Simulation summary

When Cs2Cd2AsBr3 (space group P-4m2) is calculated with G0W0 with spin-orbit coupling, the theoretical band gap Eg is 2.27 eV.
When the (010) surface of Ba2AuO3 (space group Cmcm) is calculated with r²SCAN+rVV10, the surface formation energy is 0.83 J m-2.
We ran r²SCAN+rVV10 on RbTlBi2Se4 (space group R-3m) and found that its theoretical band gap Eg is 0.78 eV.
When Ti6W3Re3C12H (space group P-62m) (no spin) is calculated with r²SCAN, the density is 10.54 g/cm3, the E_coh per atom is 7.08 eV per atom and the density of states at the Fermi energy is 0.39 per eV per atom.
When TaCoAl (space group Imma) is calculated with r²SCAN, from the Fermi surface, the direction-averaged plasma frequency is 3.39 eV.
We ran r²SCAN on Pd2AlGe (space group P21/m) and found that its total magnetic moment per atom is 0.00 μB per atom.
We ran r²SCAN on W3Ir2Pt3 (space group Amm2) and found that its E_f is -0.25 eV per atom.
We ran r²SCAN+rVV10 on Mg6ZnAlSbTe7 (space group Pm) and found that its cell volume per atom is 32.1 Å³/atom.
When the (0 1 1) double perovskite Ca2MgTeO6 surface is calculated with r²SCAN, the surface formation energy is 1.45 J m-2.
When the O self-interstitial in Ba8Y4Cu12O25 (space group Cmmm) is calculated with r²SCAN, the Eb of one added O atom is 1.06 eV, the ΔV_rel(O_i) is 0.5 Å^3, the difference in total cell magnetic moment (with minus without one interstitial O atom) is 0.00 μ_B and the magnitude of ΔV on incorporation of one O atom is 0.5 Å^3.
When AgCuTh2N2Se2 (space group Pccm) is calculated with HSE06, the E_f is -1.41 eV per atom.
We ran r²SCAN on Ti7Ta5Pd16 (space group P4/mmm) and found that its cell volume per atom is 15.7 Å³/atom.